First-principles data

Calculations on In1 N2 Sc1 (11-20) [R-3m] (d$_{slab}$ = 14.8 Å) with LDA yield an electron affinity of 3.77 eV.
Calculations on the (11-20) surface of GaAlAsSb [R3m] (4.2 Å film) with LDA yield a surface energy per unit area of 0.62 J m⁻².